Formula	System	Method	Remark	Thermochemical threshold energy at 0 K [eV]
the gas-phase ion-pair formation e⁻ + AlCl3(NH3) → AlCl2(NH3)⁺ + Cl⁻ + e⁻	-	CCSD(T)//ωB97X-D3(BJ)	not checked against measurements	7.95
the gas-phase dissociative electron attachment e⁻ + InCpMe2 → InMe2⁻ + Cp	-	r2SCAN-D4//ωB97X-D3(BJ)	not checked against measurements	1.27
the gas-phase dissociative ionization e⁻ + GeCl2(SMe2) → GeCl2⁺ + Me2S + 2 e⁻	-	PBE0-D3(BJ)//ωB97X-D3(BJ)	not checked against measurements	10.92
gas-phase ion-pair formation e⁻ + SnH(NMe2)2 → Sn(NMe2)2⁺ + H⁻ + e⁻	-	r2SCAN-D4//ωB97X-D3(BJ)	not checked against measurements	7.52
the gas-phase dissociative ionization e⁻ + C3H6 → allyl + H⁺ + 2 e⁻	parent molecule: propene, allyl: allyl radical	ωB97M-V//ωB97X-D3(BJ)	-	17.15
gas-phase dissociative electron attachment e⁻ + SnCl2(OMe2) → SnCl2⁻ + Me2O	-	ωB97M-V//ωB97X-D3(BJ)	not checked against measurements	-0.84
gas-phase dissociative ionization e⁻ + GaH3(NHMe2) → GaH2(NHMe2)⁺ + H + 2 e⁻	-	B2GP-PLYP-D3(BJ)//ωB97X-D3(BJ)	not checked against measurements	8.79
gas-phase dissociative ionization e⁻ + Se(OH)(OEt) → Se(OH)⁺ + OEt + 2 e⁻	-	B2GP-PLYP-D3(BJ)//ωB97X-D3(BJ)	not checked against measurements; a structure keeps a stray imaginary mode	11.50
electron-impact fragmentation of OsOF4 gas into the anion OsF4⁻ and the atomic cation O⁺	-	B2GP-PLYP-D3(BJ)//ωB97X-D3(BJ)	not checked against measurements	14.71
gas-phase dissociative ionization e⁻ + MoO2Cl(NEtMe) → MoO2Cl + NEtMe⁺ (rearranged) + 2 e⁻	-	PBE0-D3(BJ)//ωB97X-D3(BJ)	not checked against measurements	8.88
gas-phase dissociative electron attachment e⁻ + HiPr-fmd → CH3CHNCHNHCH(CH3)2 + CH3⁻	parent molecule: N,N'-diisopropylformamidine	B2GP-PLYP-D3(BJ)//ωB97X-D3(BJ)	not checked against measurements	3.28
the gas-phase dissociative electron attachment e⁻ + AlFCl → AlCl + F⁻	-	PBE0-D3(BJ)//ωB97X-D3(BJ)	not checked against measurements	1.38
gas-phase dissociative electron attachment e⁻ + GeMe4 → GeMe3⁻ + CH3	-	ωB97M-V//ωB97X-D3(BJ)	not checked against measurements	2.22
ionizing collision of an electron with a free MgI(NH2) molecule producing Mg(NH2) + I⁺ + 2e	-	ωB97M-V//ωB97X-D3(BJ)	not checked against measurements	13.85
gas-phase dissociative ionization e⁻ + SnCl3(StBu) → SnCl3 + StBu⁺ (rearranged) + 2 e⁻	-	B2GP-PLYP-D3(BJ)//ωB97X-D3(BJ)	not checked against measurements	9.24
electron-impact fragmentation of SnOCl2 gas into a rearranged SnOCl⁺ cation and the atomic anion Cl⁻	-	ωB97M-V//ωB97X-D3(BJ)	not checked against measurements	7.79
ionizing collision of an electron with a free HCO molecule producing CO + H⁺ + 2e	-	r2SCAN-D4//ωB97X-D3(BJ)	not checked against measurements	14.55
the gas-phase dissociative ionization e⁻ + SOF2 → SF2 + O⁺ + 2 e⁻	-	r2SCAN-D4//ωB97X-D3(BJ)	not checked against measurements	19.46
the gas-phase dissociative ionization e⁻ + ZrF4(PMe3) → ZrF4⁺ + PMe3 + 2 e⁻	-	ωB97M-V//ωB97X-D3(BJ)	not checked against measurements	14.63
gas-phase ion-pair formation e⁻ + BF3(NCMe) → BF3⁻ + MeCN⁺ + e⁻	NCMe: acetonitrile	r2SCAN-D4//ωB97X-D3(BJ)	not checked against measurements	12.41
electron-impact ion-pair formation from gas-phase SnH3(NH2) giving SnH2(NH2)⁺ and H⁻	-	ωB97M-V//ωB97X-D3(BJ)	not checked against measurements	9.22
the gas-phase ion-pair formation e⁻ + SeMe(iPr) → SeMe⁻ + iPr⁺ + e⁻	-	B2GP-PLYP-D3(BJ)//ωB97X-D3(BJ)	not checked against measurements	8.15
electron-impact ion-pair formation from gas-phase SFCl giving SF⁺ and Cl⁻	-	r2SCAN-D4//ωB97X-D3(BJ)	not checked against measurements	9.31
Ru(CO)3⁻ formation through loss of neutral CO in DEA to gaseous Ru(CO)4	-	ωB97M-V//ωB97X-D3(BJ)	not checked against measurements	0.03